Simulation summary

When single hydrogen atom at an oxygen vacancy site in amorphous In-Si-Zn oxide, cation ratio In:Si:Zn = 3:1:2 (total charge -1, r(H–In)₁ = 1.75 Å, r(H–In)₂ = 2.37 Å, r(H···O) = 2.57 Å to the nearest O) is calculated with DFT (r2SCAN) (remark: a learned potential made the glass; this method's wavenumbers just missed their lab check), the highest harmonic wavenumber of H is 1629 cm-1 and the Bader charge of H is -0.41 e.